Computed values

harmonic transition-state theory on RPBE//rev-vdW-DF2 run on the reaction Me-amd* → CH3NC(CH3)NCH2* + H* on Ru(10-15), Me-amd: N,N'-dimethylacetamidinate finished: log10 kf(200 °C) in s⁻¹ = 5.5, log10 kf(300 °C) in s⁻¹ = 6.8, log10 kf(400 °C) in s⁻¹ = 7.7, log10 of the site-normalized backward rate constant in s⁻¹ at unit coverages, 300 °C = 4.9
harmonic transition-state theory on r2SCAN+rVV10//rev-vdW-DF2 run on surface reaction C6H6(ads) + O(ads) → cyclo[CCHCHCHCHCH](ads) + OH(ads) on Mo(110) (remark: the same calculation in rev-vdW-DF2 missed its lab check on barriers) finished: log10(kf/s⁻¹) at 200 °C, per site at unit coverages = -2.6, log10(kf/s⁻¹) at 300 °C, per site at unit coverages = 0.1, log10(kf/s⁻¹) at 400 °C, per site at unit coverages = 2.0, log10 of the site-normalized backward rate constant in s⁻¹ at unit coverages, 300 °C = 11.0